Computed values

La₃Pd₄Sn₄ (Immm, No. 71) / DFT (r2SCAN) (remark: elastically unstable) / density ρ: 8.03 g/cc
LaCoAs2 (Cmmm) / hybrid DFT (HSE06) / theoretical band gap: 0.00 eV
Sr₃MgH₈ (P6₃mc, No. 186) / DFT (r2SCAN) / shortest Mg–H distance: 2.04 Å / shortest Sr–H distance: 2.36 Å
Cs₃HgMn₂Br₉ (R3m, No. 160) / r2SCAN+U+rVV10 / energy above the convex hull: 11 meV atom⁻¹ / density ρ: 4.82 g/cc / SOC-corrected formation energy: -1.475 eV atom⁻¹
BaZn6Al2 (P4/mmm) / DFT (r2SCAN) / density of electronic states at εF: 0.31 per eV per atom
V6CrSn (Pm-3) / DFT (r2SCAN) / saturation magnetisation μ_0M_s: 0.009 T / spin polarisation P(EF): -38 %
NbRhPt₄ (Cmmm, No. 65) / DFT (r2SCAN) / 450 nm reflectance: 65 % / 550 nm reflectance: 64 % / 633 nm reflectance: 64 % / 650 nm reflectance: 64 %
FeTiO3 (P1) / hybrid DFT (HSE06) / theoretical band gap: 2.50 eV
Zn3Al2Se6 (R3) / DFT (r2SCAN) / conduction-band density-of-states effective mass: 0.18 m₀ / effective density of states in the conduction band at 300 K: 1.9e+18 per cm³ / energy of the next conduction band above the lowest one: 0.78 eV / hole effective mass: 1.1 m₀ / DOS effective mass m*_DOS (holes): 3.0 m₀ / valence band effective density of states Nv at 300 K: 1.3e+20 per cm³
La₄BiNS₂ (Cmcm, No. 63) / r2SCAN+rVV10 / CIE L*: 60 / a*: -2 / CIELAB b*: -5 / chroma in the CIE L*a*b* colour space: 5
NaAuBr₄·2H₂O (Pnma, No. 62) / r2SCAN+SOC / valence-band spin-splitting energy: 0.00 meV / spin-splitting coefficient αVB: 0.00 eV Å / SOC-induced conduction-band spin splitting: 0.00 meV / conduction-band spin-splitting coefficient α: 0.00 eV Å
CdPd₂PtO₆ (Cmmm, No. 65) / DFT (r2SCAN) / shortest Pt–O distance: 1.96 Å / shortest Pd–O distance: 2.01 Å / shortest Cd–O distance: 2.29 Å
Hf2NbZn (P4/mmm) / DFT (r2SCAN) / absorption cross section per unit volume of a small sphere in water from 400 to 700 nm: 14 μm²/μm³ / absorption cross section per unit volume of a small sphere in water from 700 to 1350 nm: 6.1 μm²/μm³
AgAl2Se4 (I-4) / hybrid DFT (HSE06) / maximum absolute local magnetic moment on Ag (atomic-sphere integration): 0.15 μB / maximum absolute local magnetic moment on Se (atomic-sphere integration): 0.12 μB
TaFe₆Al₅ (P2/m, No. 10) / DFT (r2SCAN) / shortest Fe–Al distance: 2.46 Å / shortest Ta–Fe distance: 2.55 Å
C₂₆H₂₂N₂O₁₀S₂ (P1̄, No. 2) / r2SCAN+rVV10 / E_f: -0.34 eV atom⁻¹